Computed values

gas-phase reaction Cu(mmp)2 → Cu(mmp) + mmp, mmp: 1-methoxy-2-methyl-2-propoxo
functional: r2SCAN-D4//PBE0-D3(BJ)
remark: not checked against measurements
BDE at 298 K: 340.9 kJ/mol

gas-phase reaction TiCl2(NMe2)2 → TiCl2(NMe2) + NMe2
functional: ωB97M-V//PBE0-D3(BJ)
remark: not checked against measurements; unsure, as CCSD(T) disagrees
BDE at 298 K: 290.4 kJ/mol
Δ_rG (298 K, 1 bar): 235 kJ/mol
Δ_rG (500 K, 1 bar): 197 kJ/mol
Δ_rG (700 K, 1 bar): 160 kJ/mol

gas-phase reaction SiH2I2 → SiH2I + I
functional: ωB97M-V//PBE0-D3(BJ)
BDE at 298 K: 292.3 kJ/mol
Δ_rG (298 K, 1 bar): 251 kJ/mol
Δ_rG (500 K, 1 bar): 223 kJ/mol
Δ_rG (700 K, 1 bar): 194 kJ/mol

gas-phase reaction YCl2(OH) → YCl2 + OH
functional: ωB97M-V//PBE0-D3(BJ)
remark: not checked against measurements
BDE at 298 K: 545.9 kJ/mol
Δ_rG (298 K, 1 bar): 503 kJ/mol
Δ_rG (500 K, 1 bar): 474 kJ/mol
Δ_rG (700 K, 1 bar): 444 kJ/mol

gas-phase reaction Hf(NMe2)(OiPr)3 → Hf(NMe2)(OiPr)2 + OiPr
functional: CCSD(T)//PBE0-D3(BJ)
remark: not checked against measurements
BDE at 298 K: 509.4 kJ/mol

gas-phase reaction HfF3 → HfF2 + F
functional: ωB97M-V//PBE0-D3(BJ)
remark: not checked against measurements
BDE at 298 K: 638.0 kJ/mol
Δ_rG (298 K, 1 bar): 600 kJ/mol
Δ_rG (500 K, 1 bar): 573 kJ/mol
Δ_rG (700 K, 1 bar): 546 kJ/mol

gas-phase reaction AlHI2 → AlHI + I
functional: r2SCAN-D4//PBE0-D3(BJ)
remark: not checked against measurements
BDE at 298 K: 326.3 kJ/mol

the gas-phase reaction TiCl3(OtBu) → TiCl2(OtBu) + Cl
functional: CCSD(T)//PBE0-D3(BJ)
BDE at 298 K: 392.5 kJ/mol

gas-phase reaction MoCl5(NH2) → MoCl5 + NH2
functional: ωB97M-V//PBE0-D3(BJ)
remark: not checked against measurements; unsure, as CCSD(T) disagrees
BDE at 298 K: 125.0 kJ/mol
Δ_rG (298 K, 1 bar): 77 kJ/mol
Δ_rG (500 K, 1 bar): 44 kJ/mol
Δ_rG (700 K, 1 bar): 12 kJ/mol

gas-phase reaction ZnCl2(py) → ZnCl2 + pyridine, py: pyridine
functional: CCSD(T)//PBE0-D3(BJ)
remark: not checked against measurements
BDE at 298 K: 113.5 kJ/mol

the gas-phase reaction Zr(NMe2)3(OtBu) → Zr(NMe2)3 + OtBu
functional: PBE0-D3(BJ)
remark: not checked against measurements
BDE at 298 K: 472.9 kJ/mol
entropy change of the reaction at 298 K and 1 bar: 176 J/(mol K)

gas-phase reaction WOI4 → WOI3 + I
functional: PBE0-D3(BJ)
BDE at 298 K: 123.7 kJ/mol
entropy change of the reaction at 298 K and 1 bar: 156 J/(mol K)

gas-phase reaction SiMe(NH2)3 → SiMe(NH2)2 + NH2
functional: PBE0-D3(BJ)
remark: not checked against measurements
BDE at 298 K: 447.3 kJ/mol
entropy change of the reaction at 298 K and 1 bar: 182 J/(mol K)

gas-phase reaction IrF5 → IrF4 + F
functional: CCSD(T)//PBE0-D3(BJ)
remark: not checked against measurements
BDE at 298 K: 163.5 kJ/mol

gas-phase reaction AsMe2(OMe) → AsMe2 + OMe
functional: ωB97M(2)//PBE0-D3(BJ)
remark: not checked against measurements
BDE at 298 K: 306.2 kJ/mol

gas-phase reaction Ir(MeCp)(C4H6) → Ir(C4H6) + MeCp, C4H6: butadiene
functional: ωB97M(2)//PBE0-D3(BJ)
remark: not checked against measurements
BDE at 298 K: 560.8 kJ/mol